Calculated properties

With harmonic transition-state theory on RPBE//rev-vdW-DF2, we obtain for the decomposition of adsorbed Ta(NH₃)I₂ to adsorbed Ta(NH₃)I and adsorbed I on the nitrogen-terminated (101̄1) face of ε-TaN a base-10 logarithm of the forward reaction rate constant in s⁻¹ at 200 °C of 12.5, a base-10 logarithm of the forward reaction rate constant in s⁻¹ at 300 °C of 12.5, a base-10 logarithm of the forward reaction rate constant in s⁻¹ at 400 °C of 12.5 and a log10 of the reverse rate constant in s⁻¹ at 300 °C, per site at unit coverages of 10.5.

With harmonic transition-state theory on rev-vdW-DF2, we obtain for the decomposition of surface-bound CHCCC to surface-bound CCCC and hydrogen adatom on Ru(101̄5) (remark: this method missed its lab check on barriers) a base-10 logarithm of the forward reaction rate constant in s⁻¹ at 200 °C of 7.5, a base-10 logarithm of the forward reaction rate constant in s⁻¹ at 300 °C of 8.5, a base-10 logarithm of the forward reaction rate constant in s⁻¹ at 400 °C of 9.1 and a log10 of the reverse rate constant in s⁻¹ at 300 °C, per site at unit coverages of 6.3.

With harmonic transition-state theory on optB88-vdW//rev-vdW-DF2, we obtain for the decomposition of surface-bound CH₃C(CH₂)N to surface-bound CH₃C(CH)N and hydrogen adatom on Mo(110) (remark: the same calculation in rev-vdW-DF2 missed its lab check on barriers) a base-10 logarithm of the forward reaction rate constant in s⁻¹ at 200 °C of 9.1, a base-10 logarithm of the forward reaction rate constant in s⁻¹ at 300 °C of 9.8, a base-10 logarithm of the forward reaction rate constant in s⁻¹ at 400 °C of 10.4 and a log10 of the reverse rate constant in s⁻¹ at 300 °C, per site at unit coverages of 5.2.

Calculations on the reaction HI* + O* → OH* + I* on Al/Sc-terminated Al3Sc(111) with harmonic transition-state theory on rev-vdW-DF2 (remark: this method missed its lab check on barriers) yield a lg(k_f/s⁻¹) at 200 °C, site-normalised, unit coverages of 10.2, a lg(k_f/s⁻¹) at 300 °C, site-normalised, unit coverages of 10.4, a lg(k_f/s⁻¹) at 400 °C, site-normalised, unit coverages of 10.6 and a log10 of the reverse rate constant in s⁻¹ at 300 °C, per site at unit coverages of 5.6.

Calculations on CH₂CHCCH* → CHCHCCH* + H* on the Si-terminated (101̄1) surface of hexagonal MoSi₂ with harmonic transition-state theory on rev-vdW-DF2 (remark: this method missed its lab check on barriers; a much lower path may exist) yield a base-10 logarithm of the forward reaction rate constant in s⁻¹ at 200 °C of 2.2, a base-10 logarithm of the forward reaction rate constant in s⁻¹ at 300 °C of 4.1, a base-10 logarithm of the forward reaction rate constant in s⁻¹ at 400 °C of 5.4, a log10 of the reverse rate constant in s⁻¹ at 300 °C, per site at unit coverages of 4.2 and a common logarithm of the reaction probability per molecule striking the surface from the gas at 300 °C of 0.0.

With harmonic transition-state theory on rev-vdW-DF2, we obtain for the reaction cyclo[CH2CH2CH2CH2CH2]* → cyclo[CH2CH2CH2CH2CH]* + H* on Si-terminated C49-TiSi2(021) (axes a < c < b) (remark: this method missed its lab check on barriers) a base-10 logarithm of the forward reaction rate constant in s⁻¹ at 200 °C of -0.6, a base-10 logarithm of the forward reaction rate constant in s⁻¹ at 300 °C of 1.7, a base-10 logarithm of the forward reaction rate constant in s⁻¹ at 400 °C of 3.2, a log10 of the reverse rate constant in s⁻¹ at 300 °C, per site at unit coverages of -2.4 and a common logarithm of the reaction probability per molecule striking the surface from the gas at 300 °C of -10.9.

Calculations on H loss from cyclo[C(CHC)CHCHCHCH]* to the surface, giving cyclo[C(CHC)CCHCHCH]* + H*, on Ir(111) with harmonic transition-state theory on rev-vdW-DF2 (remark: this method missed its lab check on barriers) yield a base-10 logarithm of the forward reaction rate constant in s⁻¹ at 200 °C of 2.8, a base-10 logarithm of the forward reaction rate constant in s⁻¹ at 300 °C of 4.6, a base-10 logarithm of the forward reaction rate constant in s⁻¹ at 400 °C of 5.9 and a log10 of the reverse rate constant in s⁻¹ at 300 °C, per site at unit coverages of 8.0.

Calculations on the reaction AlH(CH3)2F* → AlH(CH3)2* + F* on Al-terminated Al3Ti(110) with harmonic transition-state theory on rev-vdW-DF2 (remark: this method missed its lab check on barriers) yield a base-10 logarithm of the forward reaction rate constant in s⁻¹ at 200 °C of 8.4, a base-10 logarithm of the forward reaction rate constant in s⁻¹ at 300 °C of 9.0, a base-10 logarithm of the forward reaction rate constant in s⁻¹ at 400 °C of 9.5 and a log10 of the reverse rate constant in s⁻¹ at 300 °C, per site at unit coverages of 12.6.

Calculations on the reaction Rh(CH3NC(CH3)NCH2)* → Rh* + CH3NC(CH3)NCH2* on Rh(111) with harmonic transition-state theory on optB88-vdW//rev-vdW-DF2 (remark: the same calculation in rev-vdW-DF2 missed its lab check on barriers) yield a base-10 logarithm of the forward reaction rate constant in s⁻¹ at 200 °C of 10.5, a base-10 logarithm of the forward reaction rate constant in s⁻¹ at 300 °C of 11.1, a base-10 logarithm of the forward reaction rate constant in s⁻¹ at 400 °C of 11.4 and a log10 of the reverse rate constant in s⁻¹ at 300 °C, per site at unit coverages of 9.7.

Calculations on C5H6(ad) → C5H5(ad) + H(ad) on NiSi₂(111) (Si-terminated) with harmonic transition-state theory on RPBE//rev-vdW-DF2 yield a base-10 logarithm of the forward reaction rate constant in s⁻¹ at 200 °C of 3.3, a base-10 logarithm of the forward reaction rate constant in s⁻¹ at 300 °C of 5.2, a base-10 logarithm of the forward reaction rate constant in s⁻¹ at 400 °C of 6.6, a log10 of the reverse rate constant in s⁻¹ at 300 °C, per site at unit coverages of 4.9 and a common logarithm of the reaction probability per molecule striking the surface from the gas at 300 °C of -9.7.

With harmonic transition-state theory on optB88-vdW//rev-vdW-DF2, we obtain for CH₃CH(CH₂)CH₃ detachment on Al/Rh-terminated RhAl(110) (Al(CH₃CH(CH₂)CH₃)(acac) → Al(acac) + CH₃CH(CH₂)CH₃, all species adsorbed) (acac: acetylacetonate) (remark: the same calculation in rev-vdW-DF2 missed its lab check on barriers) a base-10 logarithm of the forward reaction rate constant in s⁻¹ at 200 °C of 4.2, a base-10 logarithm of the forward reaction rate constant in s⁻¹ at 300 °C of 6.1, a base-10 logarithm of the forward reaction rate constant in s⁻¹ at 400 °C of 7.4 and a log10 of the reverse rate constant in s⁻¹ at 300 °C, per site at unit coverages of 6.3.

Calculations on the reaction SiCl3F* → SiCl2F* + Cl* on Si-terminated Mo5Si3(110) with harmonic transition-state theory on RPBE//rev-vdW-DF2 (remark: the reactant is unbound in this method, so this means little) yield a base-10 logarithm of the forward reaction rate constant in s⁻¹ at 200 °C of 3.4, a base-10 logarithm of the forward reaction rate constant in s⁻¹ at 300 °C of 4.9 and a base-10 logarithm of the forward reaction rate constant in s⁻¹ at 400 °C of 6.0.

With harmonic transition-state theory on r²SCAN+rVV10//rev-vdW-DF2, we obtain for the elementary step AlH(CH₂CHCH₂)* → AlH* + CH₂CHCH₂* on IrAl(110) with mixed Al/Ir termination (remark: the same calculation in rev-vdW-DF2 missed its lab check on barriers) a base-10 logarithm of the forward reaction rate constant in s⁻¹ at 200 °C of 6.7, a base-10 logarithm of the forward reaction rate constant in s⁻¹ at 300 °C of 7.8, a base-10 logarithm of the forward reaction rate constant in s⁻¹ at 400 °C of 8.5 and a log10 of the reverse rate constant in s⁻¹ at 300 °C, per site at unit coverages of 6.1.